DFT results

## SrCaAg(010) (C2/m), 8.7 Å thick film
r2SCAN+D3(BJ) results
workfunction: 2.81 eV

## YPd₂Si(101̄0) (P6₃/mmc), 14.7 Å thick film
r2SCAN results
workfunction: 3.50 eV

## MoRhCo2 (P3m1), (11-20) surface, 6.6 Å film
r2SCAN+rVV10 results
workfunction: 4.31 eV

## Mg2LaZn2 (I4/mmm), (100) surface, 4.3 Å film
LDA results
workfunction: 3.61 eV

## CaY₄Rh₅(101) (P4/mmm), 10.0 Å thick film
optB88-vdW results
workfunction: 3.29 eV

## Nb₃TiC₂Ge₂(112̄0) (P3m1), 4.7 Å thick film
HSE12s results
workfunction: 3.81 eV

## Mg4Au3Ga (P4/mmm), (110) surface, 9.3 Å film
r2SCAN+SOC results
workfunction: 3.96 eV

## Mg2Pd2Ga3, (001) film, about 12 Å thick (on the ordered crystal's own axes), with In for the outermost Ga
HSE12s results
workfunction: 3.93 eV

## TaNiSi(100) (Pnma), 9.2 Å thick film
HSE06 results
workfunction: 4.89 eV

## ZrRuFeSn(110) (F4̄3m), 4.4 Å thick film
HSE06 results
remark: doubtful: this k-mesh is coarse for a metal
workfunction: 3.73 eV

## TiNb₂Ge₂(100) (P4/mbm), 13.5 Å thick film
r2SCAN results
workfunction: 4.07 eV

## Pd₂AuSn₄(110) (C2/m), 3.7 Å thick film
r2SCAN results
workfunction: 4.44 eV

## Ag4Al3 (Immm), (100) surface, 7.6 Å film
PBEsol results
workfunction: 4.28 eV

## Pt₆Ni₅Si(010) (Cmmm), 11.5 Å thick film
PBEsol results
workfunction: 5.35 eV

## In₃Ga₂Sn₂(100) (C2/m), 15.3 Å thick film
HSE06 results
remark: doubtful
workfunction: 3.97 eV

## full-Heusler CrCo₂Ge(110), 4.0 Å thick film
HSE06 results
remark: doubtful
workfunction: 4.47 eV

## TiNbMo(112̄0) (P3m1), 11.2 Å thick film
rVV10 results
workfunction: 4.69 eV

## La₂WMoC₃(010) (Cm), 5.1 Å thick film
rev-vdW-DF2 results
workfunction: 3.11 eV

## Mg₆Si₂N(111) (Fm3̄m), 14.6 Å thick film
LDA results
workfunction: 4.06 eV

## Nb₅Se₄(101) (I4/m), 9.7 Å thick film
HSE06 results
workfunction: 3.78 eV

## Pt2ZnGe2 (P-3m1), (0001) surface, 10.3 Å film
HISS results
remark: doubtful
workfunction: 4.83 eV

## ScNiAl4 (P21/m), (110) surface, 7.6 Å film
AM05 results
workfunction: 3.70 eV

## NiAg₂Al₄(100) (I4mm), 7.1 Å thick film
PBEsol results
remark: doubtful: the cells may differ in a second way, such as a distortion that only some of them made, so their differences needn't come from the stated change
workfunction: 4.28 eV

## MgOsO4 (Cmmm), (010) surface, 6.5 Å film
r2SCAN results
remark: doubtful
workfunction: 6.13 eV

## Hf₂FeCu(110) (Fm3̄m), 4.5 Å thick film
r2SCAN results
workfunction: 3.95 eV

## SrIrZn2 (R-3m), (10-10) surface, 9.9 Å film
HSE06 results
workfunction: 3.40 eV

## Cs₂TcBr₆(111) (Fm3̄m), 12.1 Å thick film
r2SCAN results
workfunction: 5.21 eV

## BeOsSi(110) (I4mm), 10.5 Å thick film
r2SCAN results
workfunction: 4.59 eV

## HfIrSn(110) (F4̄3m), 11.1 Å thick film
optB88-vdW results
workfunction: 4.00 eV

## La₂HfZrPt₂(001) (Ibam), 9.3 Å thick film
r2SCAN+SOC results
workfunction: 3.04 eV

## Sc₂Pd₃Sn₂(112̄0) (R3m), 4.5 Å thick film
r2SCAN results
workfunction: 3.84 eV

## CrMn₂Ni(110) (Fm3̄m), 6.0 Å thick film
PBEsol results
remark: doubtful
workfunction: 4.85 eV